Crystal; Space group; Theory; Result
NbK₂I₄Br₂; No. 12; r2SCAN+rVV10; mean spins with what they induce (Nb) 1 μB
PtNi₂Ge; No. 123; DFT-r2SCAN; "electrons per atom (filled shells, Ni 3d) 8.9; band centre from the Fermi level (filled shells, Ni 3d) -1.80 eV; electrons per atom (filled shells, Pt 5d) 9.0; band centre from the Fermi level (filled shells, Pt 5d) -4.23 eV; electrons per atom (filled shells, Ge 4s) 1.5; band centre from the Fermi level (filled shells, Ge 4s) -9.74 eV"